DFT results

orthorhombic ZnGeAsP (I2_12_12_1, no. 24) | DFT (r2SCAN) | strongest infrared line wavenumber: 351 cm^-1 | integrated intensity of the strongest infrared absorption band: 180 km/mol | total IR intensity: 775 km/mol | largest ωLO among the polar modes: 370 cm^-1
orthorhombic TlP5 (Pmc2_1, no. 26) | hybrid DFT (HSE06) | optical dielectric constant: 9.44 | RI: 3.07 | birefringence Δn: 0.275 | reflectance in the transparent region below the gap: 0.259 | electronic polarizability: 25.1 Å³ per formula unit
tetragonal YAgCr2O8 (I-4, no. 82), holes | r²SCAN+SOC (remark: The undoped crystal's own electrons and holes change the coefficient by 10 μV/K or more up to 10¹⁸ per cm³ at 900 K, and the second set's often at heavier doping and lower temperature too. Those values hang on the gap, and on giving electrons and holes the same relaxation time. r2SCAN usually makes a gap too narrow. HSE06 gives these bands a gap of 2.37 eV; The holes are so heavy that they may hop rather than move in bands, which the calculation assumes) | Seebeck coefficient at 900 K and a carrier concentration of 1e+18 cm⁻³: 364 μV K⁻¹ | Seebeck coefficient at 900 K and a carrier concentration of 1e+19 cm⁻³: 644 μV K⁻¹ | Seebeck coefficient at 900 K and a carrier concentration of 1e+20 cm⁻³: 452 μV K⁻¹ | Seebeck coefficient at 900 K and a carrier concentration of 1e+21 cm⁻³: 254 μV K⁻¹
rhombohedral Ag2Cr3TaS8 (R-3m, no. 166) | DFT (r2SCAN) | net spin moment: 0.00 μ_B/atom
BaSbBr (P21/m) | r²SCAN+rVV10 | RMS atomic displacement (Ba, a axis, 298 K): 0.104 Å | RMS atomic displacement (Ba, b axis, 298 K): 0.101 Å | √⟨u_c²⟩ of Ba at 298 K: 0.106 Å | RMS atomic displacement (Sb, a axis, 298 K): 0.106 Å | RMS atomic displacement (Sb, b axis, 298 K): 0.101 Å | √⟨u_c²⟩ of Sb at 298 K: 0.109 Å
tetragonal In2GeTe4 (I-42m, no. 121) | r²SCAN+rVV10 (remark: has imaginary modes; may be too low, without LO-TO splitting) | highest phonon frequency ω_max: 186 cm^-1
orthorhombic InAlN2 (Pmc2_1, no. 26), temperature: 300 K | DFT (r2SCAN) | lattice thermal conductivity: 75 W m-1 K-1 | κL (isotopically pure): 76 W m-1 K-1 | κph with boundary scattering for 100 nm grains: 22 W m-1 K-1 | lattice thermal diffusivity: 33 mm²/s | isochoric heat capacity Cv: 2.25 MJ/(m³ K) | heat-capacity-weighted anharmonic phonon linewidth as a percentage of frequency: 0.38
tetragonal Cu2MgSiTe4 (I-42m, no. 121), holes | r²SCAN+SOC (remark: The undoped crystal's own electrons and holes change the coefficient by 10 μV/K or more up to 10¹⁸ per cm³ at 900 K, and the second set's often at heavier doping and lower temperature too. Those values hang on the gap, and on giving electrons and holes the same relaxation time. r2SCAN usually makes a gap too narrow. HSE06 gives these bands a gap of 1.37 eV) | maximum power factor divided by relaxation time at room temperature: 5.7 ×10¹⁰ W/(m K² s) | maximum power factor divided by relaxation time at 600 K: 22 ×10¹⁰ W/(m K² s) | maximum power factor divided by relaxation time at 900 K: 43 ×10¹⁰ W/(m K² s)
trigonal K2SnAs2S6 (P-3, no. 147) | r²SCAN+SOC | a-axis Seebeck coefficient αa (undoped, T = 900 K): -476 μV K⁻¹ | Seebeck coefficient Sc of the undoped material at 900 K: -647 μV K⁻¹
monoclinic RbAuBr4 (P2_1/c, no. 14), temperature: 300 K | r²SCAN+rVV10 | ω at 50% κph accumulation (100 nm grains): 21 cm^-1 | ω at 90% κph accumulation (100 nm grains): 52 cm^-1
monoclinic SnGe2O6 (C2/c, no. 15), holes | r²SCAN+SOC | maximum power factor divided by relaxation time at room temperature: 8.5 ×10¹⁰ W/(m K² s) | maximum power factor divided by relaxation time at 600 K: 14 ×10¹⁰ W/(m K² s) | maximum power factor divided by relaxation time at 900 K: 16 ×10¹⁰ W/(m K² s)
orthorhombic BaSeS3 (Pnma, no. 62), temperature: 300 K | r²SCAN+rVV10 | 100 × F_cubic/F_harmonic at classical thermal displacements: 19 | percentage share of four-phonon interactions in the scattering of heat-conducting phonons: 8 | wave-like tunneling share of κL in percent: 12